Calculated properties

NiAs-type NiTe (space group P63/mmc) | PBEsol (remark: doubtful) | enthalpy of formation -0.24 eV atom⁻¹ [observed: formation enthalpy = -35.6 kJ/mol (hexagonal, 298 K)]
TiSiO$_4$ (space group C2, no. 5) | PW91 (remark: doubtful: it includes the strain energy of another functional's geometry) | enthalpy of formation -2.88 eV atom⁻¹
WS$_2$, isolated sheet | PBEsol | enthalpy of formation -0.71 eV atom⁻¹
YSc$_3$AlN$_5$ (space group I4mm, no. 107) | MACE-MPA-0 (machine-learned potential) | enthalpy of formation -1.63 eV atom⁻¹
ReMoSTe$_3$ (space group P3m1, no. 156) | r2SCAN (remark: doubtful: it includes the strain energy of another functional's geometry) | enthalpy of formation -0.14 eV atom⁻¹
CdFeO$_2$ (space group P4/mmm, no. 123) | RPBE | enthalpy of formation -0.80 eV atom⁻¹
AuAlBr$_4$ (space group R$\bar{3}$m, no. 166) | rVV10 | enthalpy of formation -0.60 eV atom⁻¹
Ni$_5$Cu$_3$In$_4$ (space group P3m1, no. 156) | SevenNet-0 (machine-learned potential) | enthalpy of formation -0.03 eV atom⁻¹
HfSiO$_4$ (space group F$\bar{4}$3m, no. 216) | PBE | enthalpy of formation -3.09 eV atom⁻¹ [observed: HfSiO4 (hafnon (zircon structure), I41/amd): formation enthalpy = -2050.6 kJ/mol (298 K, drop solution calorimetry)]
Ga$_6$AlSb$_7$ (space group R3, no. 146) | BLYP (remark: doubtful: it includes the strain energy of another functional's geometry) | enthalpy of formation -0.24 eV atom⁻¹
GaSi$_3$ (space group Fm$\bar{3}$m, no. 225) | LDA | enthalpy of formation 0.39 eV atom⁻¹
NaYZr2O6 (space group Amm2) | WC (remark: doubtful: it includes the strain energy of another functional's geometry) | enthalpy of formation -3.16 eV atom⁻¹